We ran transition-state theory on r2SCAN+rVV10 on the reaction OH* + Hhfac → hfac* + H2O (Hhfac = hexafluoroacetylacetone (enol)) on amorphous SiO2 with a methylated surface, used as a model of SiOCH, having 2.8 Si-CH3 and 1.4 OH per square nanometer (1.45 nm² cell, gas at 10 Pa) (remark: not checked against measurements; one patch of a glass that a learned potential made; the slab may have a lower form) and found that its Arrhenius activation energy of desorption of the gaseous product (250 °C) is 0.14 eV, its log10 of the prefactor of desorption of the gaseous product in s⁻¹ (250 °C) is 14.3 and its log10 of the rate constant of desorption of the gaseous product in s⁻¹ (250 °C) is 13.0.